| compound | space group | system | method | result |
|---|---|---|---|---|
| Sc7AlN8 | R-3m | - | SevenNet-0+D3(BJ) (machine-learned potential) | E_f -2.01 eV per atom |
| NiAu5 | C2/m, #12 | - | PET-OMat-S (machine-learned potential) | cell volume per atom 16.8 A^3/atom |
| V2Ni3 | Cmcm, #63 | (100) surface, 6.3 Å thick | r2SCAN | mean NN distance 2.433 Å; separation of the film's two opposite outermost atomic planes 5.037 Å; shortest nearest-neighbor distance 2.424 Å |
| YbGa2Al2 | I4/mmm, #139 | - | TM | cell volume per atom 18.6 A^3/atom |